Calculations on DyIrSn (space group P-62m) with DFT (r2SCAN) yield an E_f of -0.93 eV/atom.

Calculations on BaAuP (space group P63/mmc) with r²SCAN+rVV10 yield an E_f of -1.04 eV/atom.

With DFT (r2SCAN), we obtain for InAlS3 (space group C2/m) an E_f of -1.00 eV/atom.

With DFT (r2SCAN), we obtain for CuBSeS (space group Pna21) an E_f of -0.31 eV/atom.

Calculations on Tl2BeSe2 (space group Ibam) with HSE06+D3 yield an E_f of -0.51 eV/atom.

Calculations on CsThNi4Ge4 (space group P4/mmm, No. 123) with r²SCAN+rVV10 yield an E_f of -0.38 eV/atom.

Calculations on RbNaB2O4 (space group R32, No. 155) with DFT (r2SCAN) yield an E_f of -2.37 eV/atom.

With r²SCAN+rVV10, we obtain for CaAu5 (space group F-43m, No. 216) an E_f of -0.42 eV/atom.